tetragonal Zr5Ti4Ir4 (space group I4/m) / DFT-r2SCAN / formation energy per atom -0.71 eV atom⁻¹